Formula, Space group, Method, Result
SSb2Sc3, "P-3m1, No. 164", r²SCAN, phonon-limited in-plane resistivity ρab at 300 K 33.88 μΩ-cm; ρph(300 K) along c 74.21 μΩ-cm; total EPC strength λ 0.311; mean free path le of conduction electrons at 300 K 6.417 nm
zirconium manganese arsenide ZrMn2As2, "I4/mmm, No. 139", TPSS, computed VBM–CBM gap 0.00 eV